aqueous conversion of [Fe(C3H5NO2S)(H2O)3]⁺ (octahedral, sextet, ligand bound by 1 amine N, 1 carboxyl O and 1 thiol S) to [Fe(C3H5NO2S)(H2O)4]⁺ (octahedral, sextet, ligand bound by 1 carboxyl O and 1 thiol S), balanced by liquid water; ligand, in any protonation state: L-cysteinate
functional: LC-ωPBE-D3(BJ)/SMD//B3LYP-D4 with no outer waters
remark: not checked against measurements; a ligand is largely a radical, so the oxidation state is only formal
standard Gibbs energy change at 25 °C: 30.2 kJ/mol